When Ti8Rh (space group I4/mmm) (at 12 GPa) is calculated with LDA, the density of states within about 0.2 eV of the Fermi level is 1.625 states/eV per atom. When NiAg8In5 (space group Amm2) is calculated with MACE-MPA-0 (machine-learned potential), the volume is 19.2 Å³/atom. We ran HSE06 on EuMgAl3 (space group I-4m2) and found that its formation energy is -0.26 eV/atom. We ran PBEsol on CaWS4 (space group I41/a) and found that its formation energy is -0.88 eV/atom. When MnFePd2Ni4 (space group Pmm2) is calculated with optPBE-vdW, the density of states within about 0.2 eV of the Fermi level is 0.746 states/eV per atom, the spin polarisation near the Fermi level is -42.98 % and the largest spin moment on one atom is 3.453 μB. We ran r2SCAN on Hf2GeSi2 (space group P4/mbm) and found that its density is 9.440 g/cm³, its mean distance to the nearest neighbour is 2.536 Å, its lattice constant a is 6.764 Å, its lattice constant c is 3.735 Å and its mean distance from the Ge site to its 4 nearest neighbours is 2.686 Å. When BI3 (space group P63/m) (at 2 gigapascals) is calculated with optB86b-vdW, the calculated band gap is 2.39 eV. When CuBSSe (space group Cc) (at 16 gigapascals) is calculated with r2SCAN, the hole mass (harmonic mean over directions) is 0.348 m_e. When Cs2NiBrCl5 (space group I4mm) (+2.4% biaxial strain in the (001) plane, other dimensions held) is calculated with HSE06, the mean distance to the nearest neighbour is 2.581 Å, the shortest distance from Br to its first shell of neighbours is 2.380 Å and the longest distance from Br to its first shell of neighbours is 2.380 Å. When Y2PdZn (space group P4/mmm) is calculated with HSE06, the calculated band gap is 0.00 eV. We ran HSE06+D3 on W3S2Se4 (space group P3m1) (+0.5% uniaxial strain along [11-20]) and found that its mean transverse strain is -0.068 %. When MnFeCo3Ni3 (space group P4mm) is calculated with LDA, the density of states within about 0.2 eV of the Fermi level is 1.418 states/eV per atom, the spin polarisation near the Fermi level is 17.05 % and the largest spin moment on one atom is 2.546 μB.